O_i at the fcc Cu asymmetric Σ75 (3 $\bar{4}$ 0)/(2 $\bar{1}$1 10) GB (52.2° misorientation), ML-potential energy ranking 1 of 96 (1 = lowest energy), solute loading 1.04 atoms per nm² / r2SCAN meta-GGA (remark: may depend on the cell's size) / shortest O–Cu interatomic distance: 1.98 Å / Bader-analysis charge state of the oxygen solute (negative = electrons gained): -1.10 e / Voronoi volume of the O solute: 9.8 Å³